Task: estimate the r²SCAN result for Bi2Rh3Te2 in P21/c.
Answer: average QTAIM atomic volume of Rh 18.7 Å^3, average QTAIM atomic volume of Bi 25.1 Å^3 and average QTAIM atomic volume of Te 26.6 Å^3

Q: What does r²SCAN give for CrFePd6 in P4/mmm?
A: The average QTAIM atomic volume of Cr is 10.8 Å^3, the average QTAIM atomic volume of Fe is 10.7 Å^3 and the average QTAIM atomic volume of Pd is 15.9 Å^3.

Q: What does r2SCAN+rVV10 give for AgLa2CsSe4 in Cmcm?
A: The average QTAIM atomic volume of Cs is 36.2 Å^3, the average QTAIM atomic volume of Ag is 21.6 Å^3, the average QTAIM atomic volume of La is 22.5 Å^3 and the average QTAIM atomic volume of Se is 36.5 Å^3.

Q: What does r²SCAN give for ZnAu6Ag5 in Cmmm?
A: The average QTAIM atomic volume of Ag is 15.8 Å^3, the average QTAIM atomic volume of Au is 19.1 Å^3 and the average QTAIM atomic volume of Zn is 12.1 Å^3.

Task: estimate the r²SCAN result for Sn2Zn3Ru2 in Pnma.
Answer: average QTAIM atomic volume of Ru 18.2 Å^3, average QTAIM atomic volume of Zn 13.2 Å^3 and average QTAIM atomic volume of Sn 20.5 Å^3

Q: What does r2SCAN+rVV10 give for C6H13Cl3CoN2 in P21?
A: The average QTAIM atomic volume of N is 8.5 Å^3, the average QTAIM atomic volume of H is 5.6 Å^3, the average QTAIM atomic volume of Co is 11.9 Å^3, the average QTAIM atomic volume of C is 8.0 Å^3 and the average QTAIM atomic volume of Cl is 32.4 Å^3.

Q: What does r²SCAN give for BaPdAl3 in I4mm?
A: The average QTAIM atomic volume of Ba is 25.6 Å^3, the average QTAIM atomic volume of Pd is 31.7 Å^3 and the average QTAIM atomic volume of Al is 18.3 Å^3.

Task: estimate the r²SCAN result for Al4TiSc3 in P4/mmm.
Answer: average QTAIM atomic volume of Sc 12.6 Å^3, average QTAIM atomic volume of Ti 13.6 Å^3 and average QTAIM atomic volume of Al 24.0 Å^3

Task: estimate the r2SCAN+rVV10 result for Sr2GeS4 in Pnma.
Answer: average QTAIM atomic volume of Sr 19.8 Å^3, average QTAIM atomic volume of Ge 12.1 Å^3 and average QTAIM atomic volume of S 30.5 Å^3

Task: estimate the r²SCAN result for SnGaAg in P4/nmm.
Answer: average QTAIM atomic volume of Ag 20.1 Å^3, average QTAIM atomic volume of Ga 17.4 Å^3 and average QTAIM atomic volume of Sn 24.9 Å^3

Q: What does r²SCAN give for Zr11Ni4Au9 in Cmmm?
A: The average QTAIM atomic volume of Zr is 14.3 Å^3, the average QTAIM atomic volume of Ni is 15.7 Å^3 and the average QTAIM atomic volume of Au is 24.4 Å^3.

Q: What does r²SCAN give for Pd2Co2Ti3As4 in Pm?
A: The average QTAIM atomic volume of Ti is 10.3 Å^3, the average QTAIM atomic volume of Co is 12.2 Å^3, the average QTAIM atomic volume of Pd is 17.9 Å^3 and the average QTAIM atomic volume of As is 19.8 Å^3.

Q: What does r²SCAN give for PaCaLi2Se4 in I-4m2?
A: The average QTAIM atomic volume of Li is 4.3 Å^3, the average QTAIM atomic volume of Ca is 13.4 Å^3, the average QTAIM atomic volume of Pa is 21.3 Å^3 and the average QTAIM atomic volume of Se is 37.9 Å^3.

Q: What does r2SCAN+rVV10 give for La4SbTe7 in P-4m2?
A: The average QTAIM atomic volume of La is 22.6 Å^3, the average QTAIM atomic volume of Sb is 31.8 Å^3 and the average QTAIM atomic volume of Te is 36.7 Å^3.

Task: estimate the r²SCAN result for Sc2TiNi4Si4 in Immm.
Answer: average QTAIM atomic volume of Sc 9.9 Å^3, average QTAIM atomic volume of Ti 11.1 Å^3, average QTAIM atomic volume of Ni 13.4 Å^3 and average QTAIM atomic volume of Si 16.4 Å^3

Q: What does r²SCAN give for EuAcMg2 in P4/mmm?
A: The average QTAIM atomic volume of Eu is 28.4 Å^3, the average QTAIM atomic volume of Ac is 39.6 Å^3 and the average QTAIM atomic volume of Mg is 34.4 Å^3.

Task: estimate the r2SCAN+rVV10 result for CoOs(NH3)6(SCN)6 in P-1.
Answer: average QTAIM atomic volume of Co 7.8 Å^3, average QTAIM atomic volume of Os 15.6 Å^3, average QTAIM atomic volume of C 11.1 Å^3, average QTAIM atomic volume of N 17.1 Å^3, average QTAIM atomic volume of H 3.3 Å^3 and average QTAIM atomic volume of S 24.3 Å^3

Q: What does r²SCAN give for Rb2BrClF8 in Immm?
A: The average QTAIM atomic volume of Rb is 25.8 Å^3, the average QTAIM atomic volume of Br is 19.4 Å^3, the average QTAIM atomic volume of Cl is 12.9 Å^3 and the average QTAIM atomic volume of F is 15.0 Å^3.

Task: estimate the r²SCAN result for Sn7Co2Ba3 in Cmmm.
Answer: average QTAIM atomic volume of Ba 26.7 Å^3, average QTAIM atomic volume of Co 18.0 Å^3 and average QTAIM atomic volume of Sn 31.3 Å^3

Q: What does r²SCAN give for ZnIr2Zr in P4/mmm?
A: The average QTAIM atomic volume of Zr is 11.6 Å^3, the average QTAIM atomic volume of Ir is 20.2 Å^3 and the average QTAIM atomic volume of Zn is 10.8 Å^3.

Task: estimate the r²SCAN result for AuCa2Na3O6 in C2/m.
Answer: average QTAIM atomic volume of Na 8.4 Å^3, average QTAIM atomic volume of Ca 11.4 Å^3, average QTAIM atomic volume of Au 12.7 Å^3 and average QTAIM atomic volume of O 15.5 Å^3

Q: What does r²SCAN give for ZnZrHf in I4mm?
A: The average QTAIM atomic volume of Hf is 19.9 Å^3, the average QTAIM atomic volume of Zr is 18.0 Å^3 and the average QTAIM atomic volume of Zn is 20.9 Å^3.

Q: What does r2SCAN+rVV10 give for AuCeCsS3 in P21/m?
A: The average QTAIM atomic volume of Cs is 37.2 Å^3, the average QTAIM atomic volume of Au is 22.4 Å^3, the average QTAIM atomic volume of Ce is 18.4 Å^3 and the average QTAIM atomic volume of S is 30.5 Å^3.

Q: What does r2SCAN+rVV10 give for C16H10Br2F4N6O2 in P-1?
A: The average QTAIM atomic volume of C is 8.4 Å^3, the average QTAIM atomic volume of H is 4.5 Å^3, the average QTAIM atomic volume of O is 16.8 Å^3, the average QTAIM atomic volume of N is 15.5 Å^3, the average QTAIM atomic volume of Br is 33.2 Å^3 and the average QTAIM atomic volume of F is 15.7 Å^3.

Q: What does r²SCAN give for Bi2IrCoHf2 in Pm?
A: The average QTAIM atomic volume of Hf is 15.3 Å^3, the average QTAIM atomic volume of Co is 16.9 Å^3, the average QTAIM atomic volume of Ir is 25.1 Å^3 and the average QTAIM atomic volume of Bi is 26.1 Å^3.

Q: What does r²SCAN give for In2PdCo in P4/mmm?
A: The average QTAIM atomic volume of Co is 14.2 Å^3, the average QTAIM atomic volume of Pd is 18.4 Å^3 and the average QTAIM atomic volume of In is 16.6 Å^3.

Q: What does r²SCAN give for CrHgPoO6 in C2/c?
A: The average QTAIM atomic volume of Hg is 22.9 Å^3, the average QTAIM atomic volume of Cr is 6.3 Å^3, the average QTAIM atomic volume of Po is 16.2 Å^3 and the average QTAIM atomic volume of O is 14.6 Å^3.

Q: What does r²SCAN give for Ir4YCa in F-43m?
A: The average QTAIM atomic volume of Ca is 11.9 Å^3, the average QTAIM atomic volume of Y is 14.2 Å^3 and the average QTAIM atomic volume of Ir is 20.2 Å^3.

Task: estimate the r²SCAN result for La2Ir9B6 in P6/mmm.
Answer: average QTAIM atomic volume of La 19.4 Å^3, average QTAIM atomic volume of Ir 18.0 Å^3 and average QTAIM atomic volume of B 6.7 Å^3

Task: estimate the r²SCAN result for MoTa4Hf in C2/m.
Answer: average QTAIM atomic volume of Hf 15.6 Å^3, average QTAIM atomic volume of Ta 18.8 Å^3 and average QTAIM atomic volume of Mo 18.7 Å^3

Task: estimate the r2SCAN+U result for CrSc3O6 in R-3.
Answer: average QTAIM atomic volume of Sc 8.6 Å^3, average QTAIM atomic volume of Cr 7.7 Å^3 and average QTAIM atomic volume of O 13.3 Å^3

Task: estimate the r²SCAN result for Ti3FeS6 in R-3.
Answer: average QTAIM atomic volume of Fe 10.2 Å^3, average QTAIM atomic volume of Ti 9.0 Å^3 and average QTAIM atomic volume of S 23.1 Å^3